First-principles data

| crystal | symmetry | theory | electronic contribution to the dielectric constant from r2SCAN |
|---|---|---|---|
| GeO6TeZn | P321 | r²SCAN | 4.35 |